With one-shot HSE06 on r2SCAN+rVV10 orbitals and geometries, we obtain for an unsupported (110) slab of rutile TiO₂ (space group P42/mnm) containing 6 cation layers (bare 2×1 supercell of 38 Å² with 1 Ce substituting for Ti, dopants in the surface cation layer) (remark: the same calculation in r2SCAN+rVV10 missed its lab check) a segregation energy of Ce from the film's middle, negative if favorable of -0.514 eV per Ce.